* Pb2ZrNbO6 (P4mm): SevenNet-l3i5 (machine-learned potential) lowest optical-branch frequency at the BZ center (negative for an imaginary mode) -59.23 cm^-1
* HfW2VO8 (P-4m2): PET-OMat-S (machine-learned potential) (remark: doubtful: it relaxed to a cell whose proportions differ from the given one's by over 8%) elastic stiffness constant C11 110.6 GPa, elastic stiffness constant C12 378.9 GPa, elastic stiffness constant C13 113.1 GPa, elastic stiffness constant C33 196.1 GPa, elastic stiffness constant C44 28.30 GPa